Simulation summary

LaScZn2 (P4/mmm), Ca substituting for La, 1 in 8 / r²SCAN / unit cell dimension a 3.492 angstrom / c-axis length 7.225 angstrom / mean dopant-site bond length (CN = 14) 3.378 angstrom / ΔV_atom/V_atom -0.368 %
Rh2ZnIn5 (P4_2/m) / PET-OMAD-S (machine-learned potential) / ΔEf -0.32 eV atom⁻¹
CsZnBr3 (C2/m), (001) slab, 11.6 Å thin film / GAM (remark: doubtful: it includes the strain energy of another functional's geometry) / γ_surf 0.08 J m-2
ZrPdAg (I4mm), (110) slab, 4.9 Å thin film / mBEEF / E_vac − EF 4.12 eV
Pb7S5Se2 (P-1), (010) slab, 8.5 Å thin film / HSE06 / computed electronic band gap 1.08 eV
TaNbO5 (P21/m), (010) surface, 7.7 Å film / HSE06@PBE / computed Eg^dir 4.962 eV
InGaAs2 (R3), neutral interstitial arsenic, vs. pure elements, 32 atoms/cell / HSE06 (remark: doubtful: it includes the strain energy of another functional's geometry) / defect formation energy 2.38 eV
HfZrCu6 (Pmm2), Au substituting for Cu (site 3 of 4), 1 in 24 / r²SCAN / electronic density of states near the Fermi level (within about 0.4 eV) 0.447 states/eV per atom